Calculated properties

| Crystal | Space group | System | Method | Remark | Result |
|---|---|---|---|---|---|
| reaction NiCp(NO)* → Ni(Cp)* + NO* on Si-terminated NiSi2(111) precovered with 7.8 Cl per nm² | - | 1.15 nm² cell | harmonic transition-state theory on rev-vdW-DF2 | this method missed its lab check on clean surfaces' barriers; an adsorbed state may be short-lived; the surface itself rearranges; the layer rearranges into a higher form than its reference, and a lower one may exist; only an estimate, as no saddle converged; may be too fast, as any rise to the separated fragments isn't counted | log10(kf/s⁻¹) at 200 °C -0.4; log10(kf/s⁻¹) at 300 °C 1.4; log10(kf/s⁻¹) at 400 °C 2.7 |
| clean Mo(110) surface after addition of 4.8 N/nm² | - | recoil ejection of Mo from the surface, kick along the outward normal to the Mo atom, which has 10 Mo-Mo and 2 Mo-N bonds to the surface and lies 0.94 Å below the highest atom, 0.84 nm² cell at 0 K | PBEsol on r2SCAN geometries | the same calculation in r2SCAN missed its lab check on differences between elements' cohesive energies | E_removal (neutral Mo to infinite separation, unrelaxed) 10.20 eV |
| α-Si3N4 | P31c | Re on Si's site, on the 6c site with 4 N neighbours at a mean 1.74 Å | DD-RSH-CAM | spin-orbit coupling matters here, and is left out; less sure for a partly filled d or f shell; an unsure finite-size correction; the carriers may be the host's own; a charge may not be stable | trap depth Ec − Et (4-/5-) 0.56 eV |
| a-Si:H with 10 at.% H (H12Si108 model) | - | reaction Si-H + NH3 → Si-NH2 + H2 of one molecule with one Si-H bond, at one 1.5 Å bond picked for a low transition state, with the attacked Si bonded to H at 1.50, Si at 2.35, Si at 2.36 and Si at 2.38 Å, and the leaving H to 1 Si | r2SCAN+rVV10 | a learned potential made the glass; the highest of 2 saddles | theoretical Eg (Γ point, TS) 0.65 eV |
| a-InGaZnO (In:Ga:Zn = 2:3:1) | - | In atom (bonded to 5 O; 2.59 Å from the defect) at an O vacancy holding two H (charge 0; as two H on metals; the missing O was bonded to 2 In and 2 Ga; nearest metals Ga at 2.2 Å, In at 2.3 Å, In at 2.4 Å, Ga at 2.5 Å and In at 3.4 Å) | LAK on r2SCAN geometries | such values missed their lab check, which had only other elements; a learned potential made the glass | ¹¹⁵In quadrupole coupling C_Q (eQV_zz/h) 302 MHz |
| AlN(10-10) with every top-layer Al capped by one OH group and every top-layer N capped by one H | - | recoil ejection of Al(OH) from the surface, kick along the outward normal to the group Al(OH) as a whole, which has 3 Al-N bonds to the surface and whose Al lies 2.16 Å below the highest atom, 0.93 nm² cell at 0 K, one trajectory after a recoil of 15.55 eV | r2SCAN molecular dynamics | - | ΔPE at 6.57 fs 1.60 eV; ΔPE at 13.5 fs 4.34 eV; ΔPE at 21.32 fs 7.20 eV; ΔPE at 31.78 fs 9.50 eV; ΔPE at 43.78 fs 10.68 eV; ΔPE at 58.78 fs 11.63 eV |
| reaction intermediate along the gas-phase insertion pathway from AlCl3 and GeH2 to Al(GeH2Cl)Cl2 | - | singlet, with both the old and the new bonds | r2SCAN-D4//ωB97X-D3(BJ) | not checked against measurements | ΔH_298 with respect to the isolated reactants -135.5 kJ/mol |
| the reaction CHCHCCHCHCC* → CHCHCCHCH* + C2* on Al-terminated NiAl(100) | - | - | optB88-vdW//rev-vdW-DF2 | not checked against measurements | ΔE of reaction with adsorbates at infinite separation -0.37 eV |
| CuAu-I ordered InGaAs2 | P-4m2 | Zn_Ga-Te_As pair, an ordered alloy, in its lowest form at each charge | DD-r2SCAN | not checked against measurements | relaxation volume in charge state 0 12.0 Å³; biaxial strain coefficient of the formation energy, (001) plane, tensile strain positive, charge state q = 0 -59 meV/%; lower limit over orientations of the formation energy vs. tensile strain slope, [100] uniaxial stress in the tetragonal setting, charge 0 -35 meV/%; formation energy change per unit tensile strain under uniaxial stress along [100] (tetragonal axes), highest value over orientations, q = 0 -23 meV/% |
| PdSi (palladium silicide) | Pnma | suspended 0.73 nm diameter [100]-oriented nanowire, 16 atoms per repeat, as Pd8Si8, 300 K, current along the wire | PBEsol on rescaled r2SCAN geometries | not checked against measurements; partly reconstructed from the ideal cut | ballistic conductance for a Fermi level shift of -0.2 eV 3.18 G₀; ballistic conductance for a Fermi level shift of -0.1 eV 3.10 G₀; ballistic conductance for a Fermi level shift of +0.1 eV 3.47 G₀; ballistic conductance for a Fermi level shift of +0.2 eV 2.11 G₀ |
| trigonal YOF | - | point defect N_O | HSE06 | this charge state isn't settled | nearest-neighbour N–O distance, charge state +5 1.23 Å; N displacement from the ideal lattice site, charge state +5 1.38 Å; nearest-neighbour N–O distance, charge state +4 1.33 Å; N displacement from the ideal lattice site, charge state +4 2.48 Å; nearest-neighbour N–O distance, charge state +2 1.39 Å; N displacement from the ideal lattice site, charge state +2 0.49 Å |
| amorphous Si2N2O with 1.7 NH2, 3.4 OH and 3.4 NH per nm² | - | reaction NH2* + H2O → OH* + NH3 (surface group's replacement), 1.18 nm² cell | RPBE//r2SCAN+rVV10 | not checked against measurements; its edge-sharing tetrahedra may be unusually reactive; one patch of a glass that a learned potential made | ΔE_rxn (separated reactants → separated products) -0.24 eV; energy of the adsorbed products relative to the separated reactants, prior to desorption 0.27 eV; gaseous product desorption energy -0.50 eV |
| the transition state of the gas-phase protolysis Al(CH3)I2 + HI → AlI3 + CH4 | - | singlet path | ωB97X-D3(BJ) | - | length of the Al-C bond being cleaved 2.01 Å; order of the breaking aluminum-carbon bond from Mayer analysis 0.90; length of the H-I bond being cleaved 1.77 Å; order of the breaking hydrogen-iodine bond from Mayer analysis 0.63; bond-forming Al···I distance 2.73 Å; Mayer bond order of the forming Al-I bond 0.56 |
| a-In-Ga-O (cation ratio In:Ga = 1:5) | - | In atom (bonded to 5 O and 1 H; to 5 O without the defect; 2.33 Å from the defect) at an O vacancy holding two H (charge 0; as two H on metals; the missing O was bonded to 1 In and 2 Ga; nearest metals Ga at 2.0 Å, In at 2.0 Å, Ga at 2.4 Å, Ga at 3.0 Å and Ga at 3.2 Å) | HSE06 on r2SCAN geometries | such values missed their lab check, which had only other elements; a learned potential made the glass | ¹¹⁵In quadrupole coupling C_Q (eQV_zz/h) -280 MHz |
| vacancy on the C site near the SiO2-on-4H-SiC(1-100) interface | - | 2.0 Å into the 4H-SiC from interface 1, at a site bonded to 4 Si | HISS | one site in one model; the defect moves or rebonds away from this site; the same calculation in HSE06 missed its lab check | thermodynamic transition level ε(+1/0) relative to the 4H-SiC valence band maximum 2.51 eV |
| Ca/Mo co-substituted Pca2₁ ZrO2 (Ca on 6.25% of cation sites, Mo on 6.25% of cation sites) | - | stress-free, one quasi-random Zr28Ca2Mo2O64 cell, uniform polarization reversal with oxygen crossing the cation planes, through Pbcm | LDA | the same calculation in r2SCAN+rVV10 missed its lab check; real films switch at far lower fields | forward intrinsic coercive field (maximum-slope estimate from the switching path) 14.3 MV/cm; intrinsic coercive field from max. dE/dP along the path, backward switching 14.4 MV/cm |
| bimolecular gas-phase exchange SiHCl3 + BBr3 → SiHBrCl2 + BBr2Cl | - | - | PW6B95-D3(BJ)//ωB97X-D3(BJ) | not checked against measurements | 298 K activation enthalpy for the singlet channel measured from the separated-reactant asymptote 113.8 kJ/mol |
| an O vacancy near the interface of amorphous Al2O3 on ZnO(11-20) | - | 5.3 Å into the amorphous Al2O3 from interface 1, at a site bonded to 3 Al, Fermi level at the VBM of ZnO, against O2 molecules | HISS | one site in one model; includes a wider rearrangement of the stack; not converged with the cell's size; a lower structure may be missing; not checked against measurements | E_f (q = +2) -1.95 eV |
| clean Ni(111) | - | ordered monolayer of the amine C18H39N (R-NH2 → RNH2*, R = octadecyl) | r2SCAN+rVV10 on rev-vdW-DF2 geometries | this kind of calculation missed its lab check | optimal packing density among 3.85, 4.81 and 5.5 (lowest energy per molecule) 4.81 molecules/nm² |
| o-HfO2 | Pca21 | point defect O_i, net spin 0 μB at charge 0 and 1 μB at charge -1 | DD-r2SCAN | a lower electronic state was found; one charge is never the lowest (negative U); such barriers missed their lab check, and real ones can be far lower | hole capture barrier Eb (classical, CCD, initial charge state q = -1) 0.01 eV |
| bimolecular gas-phase exchange MoO2I2 + SiCl4 → MoO2ClI + SiCl3I | - | - | transition-state theory with Eckart tunneling on PW6B95-D3(BJ)//ωB97X-D3(BJ) | not checked against measurements | log₁₀ of the rate coefficient in cm³ molecule⁻¹ s⁻¹ at 100 °C in the high-pressure limit -32.3; log₁₀ of the rate coefficient in cm³ molecule⁻¹ s⁻¹ at 200 °C in the high-pressure limit -28.7; log₁₀ of the rate coefficient in cm³ molecule⁻¹ s⁻¹ at 300 °C in the high-pressure limit -26.3; log₁₀ of the rate coefficient in cm³ molecule⁻¹ s⁻¹ at 400 °C in the high-pressure limit -24.6 |
| α-GaN | - | Sc_Ga-Mn_Ga pair, charge +1, spin 3/2, about Cs symmetry, nucleus: Ga with 4 N at 1.92 to 1.97 Å, 3.24 Å from the atom with the most spin, mean of 2 alike | r2SCAN on HSE06 geometries | the isotropic part lacks core polarization; in a test radical the isotropic part was over 25% off the all-electron value | ⁶⁹Ga isotropic hyperfine coupling 22.2 MHz; ⁶⁹Ga anisotropic hyperfine parameter b (A∥ = a + 2b) 1.85 MHz |
| initially unpassivated gold (100) surface with sulfur adsorbed to an areal density of 5.9 atoms/nm² | - | 1.34 nm² cell | rev-vdW-DF2//r2SCAN+rVV10 | a rebuilt layer, which a real surface needn't reach; r2SCAN+rVV10 missed its lab check on level shifts | work function Φ 5.65 eV; Φ(modified) − Φ(unmodified) 0.34 eV |
| Mn diffusion along the coincidence interface of Cu(111) with two sheets of 2H-MoS2 | - | matched at 19:12 surface cells, rotated by 6.6°, MoS2 strained by -0.2% and -0.2% | RPBE+D4 | the same calculation in r2SCAN missed its lab check; an idealized interface | Em of the substitutional Mn–Cu vacancy pair along [-101] 0.90 eV; Em of the substitutional Mn–Cu vacancy pair along [1-21] 0.90 eV; Em(Mn_i) along [-101], interstitial or interstitialcy 1.26 eV; Em(Mn_i) along [1-21], interstitial or interstitialcy 1.26 eV |